At the DFT-PBEsol level, SrCrC2 in P63/mmc shows a shear modulus of 96 GPa and a Young's modulus of 231 GPa. At the DFT (r2SCAN) level, RbTlO2 in I-42d shows a volume of 20.1 Å³ per atom.